Calculated properties

GGA-PBEsol gives Cd2 Mg3 Se3 Te3 Zn1 in No. 8 (remark: doubtful) an ε$_{∞}$ (isotropic average) of 6.672 and an orientationally averaged refractive index in the long-wavelength limit of 2.583.
r²SCAN predicts that the (010) surface of RuCo2Ni2Al5 in Amm2 (6.0 Å film) (remark: doubtful: it includes the strain energy of another functional's geometry) has a specific surface energy of 2.22 J/m^2.
GGA-PBEsol predicts that ordered Ba$_{0.2}$Ca$_{0.8}$Te in No. 12 has a calculated direct band gap of 1.903 eV.
MACE-MPA-0 (machine-learned potential) gives a Ba1 In1 Sr1(110) slab in No. 216 (11.5 Å slab) a specific surface energy of 0.31 J/m^2.
r²SCAN predicts that a Ba1 Ir1 P1(001) slab in No. 64 (3.8 Å slab) has a specific surface energy of 1.18 J/m^2.
r2SCAN+rVV10+SOC gives an As2 Ga1 K2 Li1(110) slab in No. 64 (9.6 Å slab) an ionization energy of 3.43 eV.
MACE-MPA-0 (machine-learned potential) gives Ir1 Pt1 Sc2 in No. 123 a C44 of 71.58 GPa, a VRH Poisson's ratio of 0.358, a speed of sound (longitudinal, polycrystalline) of 4.343 km s⁻¹, a shear sound speed (polycrystalline) of 2.042 km s⁻¹ and a θ$_{D}$ from elastic constants of 264.5 K.
GGA-PBEsol gives a Ga-on-Zn substitution in Pt1 Sr1 Zn1 in No. 194 (1 of 8 replaced) (remark: doubtful) an electronic DOS in a window of about ±0.4 eV centered on the Fermi energy of 0.377 states/eV per atom.
GGA-PBEsol gives Ag1 Cu1 S2 Se1 Sn1 in No. 4 a volume of 22.5 Å^3/atom.
HSE06 gives a La3 Pt2 Rh1 Sn3(10-10) slab in No. 189 (19.7 Å slab) a work function φ of 2.70 eV.
HSE06 predicts that F6 Sr1 Zn2 in No. 162 has a calculated direct band gap of 7.313 eV.
GGA-PBEsol gives an ordered CdS$_{0.6}$Se$_{0.4}$(010) slab in No. 8 (8.4 Å slab) a specific surface energy of 0.37 J/m^2.